Simulation summary

| compound | symmetry | case | theory | E_strain [meV per atom] | mean in-plane stress σ∥ (positive = tensile) [GPa] |
|---|---|---|---|---|---|
| tetragonal yttrium niobate | I41/a | biaxially strained by +2.4% in the (001) plane | DFT-r2SCAN | 14.24 | 7.286 |
| cadmium telluride | - | biaxially strained by +2% in the (110) plane, cell otherwise fixed | PET-OMAD-S+D3(BJ) (machine-learned potential) | 7.853 | 1.840 |